{"formula": "niobium tin hydride (Nb₃SnH)", "sg": "Ama2, #40", "case": "(100) surface plane", "xc": "r²SCAN", "work function Φ [eV]": 4.0}